Task: estimate the r²SCAN result for an added In atom in a-TaN (relaxed from the largest voids, mean over sites) (remark: this method missed its lab check; a learned potential made the glass; single hops understate the barrier to diffusion).
Answer: lowest barrier for a single hop 3.51 eV and saddle-point energy of the lowest-barrier hop relative to bulk In 5.30 eV

Q: What does PBEsol on r2SCAN geometries give for an extra Li atom in amorphous Ta50Si20N30 (relaxed from the largest voids, mean over sites) (remark: the same calculation in r2SCAN missed its lab check; a learned potential made the glass; single hops understate the barrier to diffusion)?
A: The lowest barrier for a single hop is 1.18 eV and the saddle-point energy of the lowest-barrier hop relative to bulk Li is 1.07 eV.

Q: What does PBEsol on r2SCAN geometries give for an added Mo atom in a-WN (relaxed from the largest voids, mean over sites) (remark: the same calculation in r2SCAN missed its lab check; a learned potential made the glass; a lower path may be missing; other atoms move most in some hops; single hops understate the barrier to diffusion)?
A: The lowest barrier for a single hop is 1.33 eV and the saddle-point energy of the lowest-barrier hop relative to bulk Mo is 0.88 eV.

Task: estimate the r²SCAN result for an added Rh atom in a-TaN (relaxed from the largest voids, mean over sites) (remark: this method missed its lab check; a learned potential made the glass; single hops understate the barrier to diffusion).
Answer: lowest barrier for a single hop 2.10 eV and saddle-point energy of the lowest-barrier hop relative to bulk Rh 2.48 eV

Task: estimate the r²SCAN result for an added Na atom in a-Ta2N (relaxed from the largest voids, mean over sites) (remark: this method missed its lab check; a learned potential made the glass; the glass settled further at some sites; a lower path may be missing; single hops understate the barrier to diffusion).
Answer: lowest barrier for a single hop 2.53 eV and saddle-point energy of the lowest-barrier hop relative to bulk Na 3.95 eV

Q: What does r²SCAN give for an added Mo atom in a-Ti42C17N41 (relaxed from the largest voids, mean over sites) (remark: this method missed its lab check; a learned potential made the glass; single hops understate the barrier to diffusion)?
A: The lowest barrier for a single hop is 1.21 eV and the saddle-point energy of the lowest-barrier hop relative to bulk Mo is 1.88 eV.

Task: estimate the r²SCAN result for an extra Al atom in amorphous Ta50C25N25 (relaxed from the largest voids, mean over sites) (remark: this method missed its lab check; a learned potential made the glass; the glass settled further at some sites; single hops understate the barrier to diffusion).
Answer: lowest barrier for a single hop 1.96 eV and saddle-point energy of the lowest-barrier hop relative to bulk Al 2.16 eV

Q: What does RPBE on r2SCAN geometries give for an extra Al atom in amorphous WSi2 (relaxed from the largest voids, mean over sites) (remark: the same calculation in r2SCAN missed its lab check; a learned potential made the glass; other atoms move most in some hops; a lower path may be missing; single hops understate the barrier to diffusion)?
A: The lowest barrier for a single hop is 1.01 eV and the saddle-point energy of the lowest-barrier hop relative to bulk Al is 0.86 eV.

Task: estimate the PBEsol on r2SCAN geometries result for an added Pt atom in a-Ti42C17N41 (relaxed from the largest voids, mean over sites) (remark: the same calculation in r2SCAN missed its lab check; a learned potential made the glass; the glass settled further at some sites; some hops end in hardly any well; single hops understate the barrier to diffusion).
Answer: lowest barrier for a single hop 1.12 eV and saddle-point energy of the lowest-barrier hop relative to bulk Pt 1.29 eV

Q: What does RPBE on r2SCAN geometries give for an added Cu atom in a-Ta40W35Si25 (relaxed from the largest voids, mean over sites) (remark: the same calculation in r2SCAN missed its lab check; a learned potential made the glass; other atoms move most in some hops; the glass settled further at some sites; single hops understate the barrier to diffusion)?
A: The lowest barrier for a single hop is 1.15 eV and the saddle-point energy of the lowest-barrier hop relative to bulk Cu is 1.64 eV.

Task: estimate the r²SCAN result for an added Ti atom in a-Ta50C25N25 (relaxed from the largest voids, mean over sites) (remark: this method missed its lab check; a learned potential made the glass; a lower path may be missing; the glass settled further at some sites; single hops understate the barrier to diffusion).
Answer: lowest barrier for a single hop 2.17 eV and saddle-point energy of the lowest-barrier hop relative to bulk Ti 0.85 eV

Q: What does r²SCAN give for an added Be atom in a-TaN (relaxed from the largest voids, mean over sites) (remark: this method missed its lab check; a learned potential made the glass; single hops understate the barrier to diffusion)?
A: The lowest barrier for a single hop is 1.26 eV and the saddle-point energy of the lowest-barrier hop relative to bulk Be is 0.88 eV.

Task: estimate the RPBE on r2SCAN geometries result for an added W atom in a-Ta50Si20N30 (relaxed from the largest voids, mean over sites) (remark: the same calculation in r2SCAN missed its lab check; a learned potential made the glass; the glass settled further at some sites; single hops understate the barrier to diffusion).
Answer: lowest barrier for a single hop 1.44 eV and saddle-point energy of the lowest-barrier hop relative to bulk W 2.41 eV

Task: estimate the PBEsol on r2SCAN geometries result for an extra Ru atom in amorphous TiB2 (relaxed from the largest voids, mean over sites) (remark: the same calculation in r2SCAN missed its lab check; a learned potential made the glass; the glass settled further at some sites; a lower path may be missing; single hops understate the barrier to diffusion).
Answer: lowest barrier for a single hop 2.27 eV and saddle-point energy of the lowest-barrier hop relative to bulk Ru 1.11 eV

Q: What does PBEsol on r2SCAN geometries give for an extra Si atom in amorphous WSi2 (relaxed from the largest voids, mean over sites) (remark: the same calculation in r2SCAN missed its lab check; a learned potential made the glass; single hops understate the barrier to diffusion)?
A: The lowest barrier for a single hop is 0.81 eV and the saddle-point energy of the lowest-barrier hop relative to bulk Si is 0.89 eV.

Task: estimate the r²SCAN result for an added Cu atom in a-Pd80Si20 (relaxed from the largest voids, mean over sites) (remark: this method missed its lab check; a learned potential made the glass; some hops end in hardly any well; single hops understate the barrier to diffusion).
Answer: lowest barrier for a single hop 0.86 eV